When a complex of a zirconium dopant on a hafnium site and a sulfur dopant on an oxygen site in monoclinic HfO2 is calculated with hybrid DFT (HSE06), the total magnetisation (charge state +4) is 0 Bohr magnetons, the total magnetisation (charge state +2) is 0 Bohr magnetons, the total magnetisation (charge state 0) is 0 Bohr magnetons and the total magnetisation (charge state -1) is 1 Bohr magnetons.